Formula; Space group; System; Theory; Result
La2WO6; I-42m; -; G0W0 with the Bethe-Salpeter equation (from r²SCAN); "lowest direct exciton energy (G0W0+BSE) 5.34 eV; calculated exciton binding energy included in the optical gap 1.25 eV"
Zn2Mn3O8; P63mc; (10-10) surface; r²SCAN+U; γ_surf 1.46 J/m²
TiPd2; I4/mmm; (112) surface; r2SCAN; workfunction 4.09 eV
Au2RhIn; No. 123; (110) facet; r2SCAN; γ_surf 1.04 J/m²